DFT results

r2SCAN gives Si substituting for As complexed with a Ga vacancy in gallium arsenide (GaAs) (charge -2) (remark: such values missed their lab check; one k-point can split like atoms by about 0.3 eV) an initial-state As 3d BE shift vs. the perfect crystal (avg. of 3 atoms, 2.8 Å from defect center) of -1.00 eV and an initial-state As 3d BE shift vs. the perfect crystal (avg. of 3 atoms, 5.0 Å from defect center) of -0.24 eV.